Simulation summary

Formula & System & Method & Remark & Result \\
\hline
interstitial-type O defect near the boundary of non-crystalline SiO$_2$ on non-crystalline InGaZnO$_4$ & 1.8 Å into the amorphous InGaZnO4 from interface 1, bonded to 1 In + 1 Si + 1 Zn at charge +2, bonded to 1 In + 1 Si + 1 Zn at charge -2 & DFT-r2SCAN & one site in one model; one charge is only metastable; the defect moves or rebonds away from this site; not converged with the cell's size; its depth differs with its charge; the same calculation in HSE06 missed its lab check & (+2/+1) charge transition level above the VBM of amorphous InGaZnO$_4$ -0.12 eV \\
Al_Ga-F complex near the a-HfO$_2$/a-InGaZnO$_4$ interface & distance from interface 1 into the amorphous InGaZnO$_4$: 2.9 Å & DFT-HSE06 & one site in one model; involves a charge at which the stack's own anions bond to each other; its depth differs with its charge; this method missed its lab check & (+1/-1) charge transition level above the VBM of amorphous InGaZnO$_4$ 1.37 eV \\
oxygen-vacancy–sulfur complex near the interface of an amorphous Al$_2$O$_3$ film on amorphous InGaZnO$_4$ & distance from interface 1 into the amorphous InGaZnO$_4$: 0.2 Å & DFT-HSE06 & one site in one model; a metastable level; its depth differs with its charge; this method missed its lab check & (+3/+2) charge transition level above the VBM of amorphous InGaZnO$_4$ 1.26 eV \\